DFT results

copper(II) niobate (CuNb₂O₆), (100) film, around 11 Å in thickness, indices relative to the ordered structure's axes, outermost O exchanged for Se by GGA-PBEsol => mean density of states in a window of roughly ±0.2 eV centred on EF 0.185 states/eV per atom, spin polarization near the Fermi level -31.00 %
TaPdZn₂ (P4/mmm, no. 123), (1 1 0) facet, 8.1 Å thick layer by HSE12 => mean density of states in a window of roughly ±0.2 eV centred on EF 0.412 states/eV per atom
Mn₃Fe₄ (R3m, no. 160) by r²SCAN (remark: not the ground state) => mean density of states in a window of roughly ±0.2 eV centred on EF 0.780 states/eV per atom, spin polarization near the Fermi level -60.53 %
SrCuPtGe₂ (I-4m2, no. 119), (1 0 0) facet, 8.6 Å thick layer by HSE => mean density of states in a window of roughly ±0.2 eV centred on EF 0.350 states/eV per atom
Ta₄Ir₅Zn (P4/mmm, no. 123) by vdW-DF => mean density of states in a window of roughly ±0.2 eV centred on EF 0.731 states/eV per atom
PtPd₂Al (I4/mcm, no. 140), (1 0 1) facet, 11.1 Å thick layer by GGA-PBEsol => mean density of states in a window of roughly ±0.2 eV centred on EF 0.625 states/eV per atom
Hf₂NbVN₄ (Cm, no. 8) by rMS-RPBEl => mean density of states in a window of roughly ±0.2 eV centred on EF 0.232 states/eV per atom
Ag4Zn5 (I4/mmm) by GGA-PBEsol => mean density of states in a window of roughly ±0.2 eV centred on EF 0.243 states/eV per atom, C11 182.4 GPa, C12 59.60 GPa, C13 96.29 GPa, C33 126.6 GPa, C44 43.17 GPa
Sc₂HfIn₃ (P4/mmm, no. 123), (1 1 0) facet, 8.9 Å thick layer by GGA-PBEsol => mean density of states in a window of roughly ±0.2 eV centred on EF 0.989 states/eV per atom
TiAg2 (P6/mmm), (10-11) surface, 11.1 Å film by rev-vdW-DF2 => mean density of states in a window of roughly ±0.2 eV centred on EF 0.942 states/eV per atom
Ta2W3Mo4 (P-3m1), (11-20) surface, 4.5 Å film by r2SCAN+SOC => mean density of states in a window of roughly ±0.2 eV centred on EF 0.801 states/eV per atom
MgYAuAg, (110) film, approximately 7 Å thick by DFT-LDA => mean density of states in a window of roughly ±0.2 eV centred on EF 0.608 states/eV per atom